| formula | symmetry | method | density of states N(E) averaged over approximately EF ± 0.2 eV [states/eV per atom] |
|---|---|---|---|
| Zr6GaSb | Pm-3 | WC | 1.336 |